CoCu in P-6m2 by SevenNet-0 (machine-learned potential) -> volume 11.4 A^3/atom
Ge4LaLiZn4 in P4mm by RPBE -> near-Fermi-level density of states (DOS, window half-width ≈ 0.2 eV) 0.190 states/eV per atom
CGeSnTa in Pmm2 by GGA-PBE -> near-Fermi-level density of states (DOS, window half-width ≈ 0.2 eV) 0.541 states/eV per atom, average electron speed at the Fermi level 4.565 10⁵ m/s
GaIn2O6Sc in R3, uniaxial strain ∥ [1-100]: -2% by GGA-PBEsol -> effective mass of electrons 0.28 m_0